DFT results

We ran r²SCAN+U+rVV10 on Rb3Ti2Br9 in Cmc2_1 and found that its effective density of states at the valence band edge at room temperature is 3.4e+20 per cm³, its spacing between the uppermost valence band and the next one of like spin is 0.00 eV and its energy separation between the spin-up and spin-down valence-band maxima is 1.04 eV.

We ran r²SCAN on VCrCo in P4/nmm and found that its average Bader charge of V is 0.75 e, its average Bader charge of Cr is -0.17 e and its average Bader charge of Co is -0.58 e.